Calculated properties

## 4H-SiC [P63mc], Be on C's site, 4H polytype, charge -1, spin 1/2, on the quasi-cubic site of C, about Cs symmetry, nucleus: Si with 4 C at 1.89 to 1.91 Å, 3.15 Å from the atom with the most spin
HSE06 hybrid DFT results
remark: the isotropic part lacks core polarization
smallest-magnitude principal value of the ²⁹Si hyperfine tensor: 2.00 MHz
²⁹Si principal hyperfine coupling constant (intermediate in magnitude): 6.08 MHz
²⁹Si principal hyperfine coupling constant of largest magnitude: 7.27 MHz

## Si (silicon), Au substitutional adjacent to a Mn interstitial, charge 0, spin 2, about Cs symmetry, nucleus: Si with 3 Si at 2.33 to 2.38 Å, 1 Au at 2.47 Å and 1 Mn at 2.73 Å, 2.73 Å from the atom with the most spin, mean of 2 alike
HSE06 hybrid DFT results
remark: sensitive to the k-mesh; the isotropic part lacks core polarization
smallest-magnitude principal value of the ²⁹Si hyperfine tensor: 13.7 MHz
²⁹Si principal hyperfine coupling constant (intermediate in magnitude): 16.2 MHz
²⁹Si principal hyperfine coupling constant of largest magnitude: 29.1 MHz